Computed values

diffusion of the Al vacancy along the Σ5 (310)[001] symmetric tilt grain boundary in CsCl-type RuAl by PBEsol (remark: not checked against measurements; not relaxed in its magnetic state) -> lowest activation energy for migration along the boundary minus that in the bulk -2.43 eV, migration barrier in the easiest direction minus the bulk's, plus the segregation energy -3.55 eV